{"compound": "β-Si3N4(0001) with 6.0 NH2 and 6.0 NH per nm²", "system": "band of the Si-N stretch of NH2 bonded to Si (mixed with the motion of the slab's own bonds; one mode per cell) at the reacting site after the step N-H* + Hf(NEtMe)4 → N-Hf(NEtMe)3* + HNEtMe, 1.5 nm² cell", "method": "r2SCAN+rVV10", "remark": "the product may have lower forms", "mean length of the bonds involved in the stretch [Å]": 1.713, "Cartesian force constant of the bonded pair projected onto the bond axis [eV/Å²]": 21.6, "contribution of the assigned motion to the band [%]": 49}
{"compound": "Si(111) covered with hydrogen except at the reacting site", "system": "band of the Si-P stretch of PH2 bonded to Si (mixed with the motion of the slab's own bonds; one mode per cell) at the reacting site after the step PH3(g) → PH2* + H* (at two neighbouring top atoms (bare Si and bare Si)), 1.2 nm² cell", "method": "DFT-PBEsol", "remark": "the product may have lower forms", "mean length of the bonds involved in the stretch [Å]": 2.275}
{"compound": "α-quartz SiO2(10-10) with 7.6 vicinal silanols per nm²", "system": "band of the O-H stretch of weakly hydrogen-bonded OH bonded to Si (5 modes per cell), 1.3 nm² cell", "method": "DFT-PBEsol", "mean length of the bonds involved in the stretch [Å]": 0.989}
{"compound": "(NH2 + H)/AlN(10-10) at full coverage (one NH2 atop each surface Al, one H atop each surface N)", "system": "band of the symmetric N-H stretch of weakly hydrogen-bonded NH2 bonded to Al (4 modes per cell) at the reacting site after the step N-H* + MoO2Cl2 → N-MoO2Cl* + HCl, 0.9 nm² cell", "method": "DFT-PBEsol", "remark": "the product may have lower forms", "mean length of the bonds involved in the stretch [Å]": 1.029}
{"compound": "hydroxylated m-HfO2(-111) with 2.3 terminal and 2.3 bridging OH groups per nm²", "system": "band of the antisymmetric C-H stretch of CH3 bonded to O (6 modes per cell) at the reacting site after the step O-H* + Hf(OMe)4 → O-Hf(OMe)3* + MeOH, 1.3 nm² cell", "method": "DFT-PBEsol", "remark": "the product may have lower forms", "mean length of the bonds involved in the stretch [Å]": 1.106}
{"compound": "hydroxylated alpha-Al2O3 (0001) carrying 15.3 × 10¹⁴ bridging OH/cm²", "system": "band of the O-H stretch of weakly hydrogen-bonded OH bonded to two Al (the lower in wavenumber of 2 such; one mode per cell) at the reacting site after the step O-H* + MoOCl4 → O-MoOCl3* + HCl, 1.4 nm² cell", "method": "DFT-PBEsol", "remark": "the product may have lower forms", "mean length of the bonds involved in the stretch [Å]": 0.989}